HSE06 hybrid DFT predicts that the complex formed by a substitutional F impurity at the O site and a substitutional Si impurity at the Hf site in ferroelectric orthorhombic HfO₂ (charge 0, spin 1/2, on the O site with 3 Hf at a mean 2.10 Å, about C1 symmetry, nucleus: O with 3 Hf at 2.06 to 2.11 Å, 3.0 Å from the atom with the most spin) (remark: this charge is never the stable one; the electron may be partly the host's own) has a smallest-magnitude principal value of the ¹⁷O hyperfine tensor of -25.4 MHz, a ¹⁷O principal hyperfine coupling constant (middle by magnitude) of -25.5 MHz, a largest-magnitude principal value of the ¹⁷O hyperfine tensor of -36.6 MHz and a core-polarisation term of the isotropic ¹⁷O HFCC of 2.36 MHz.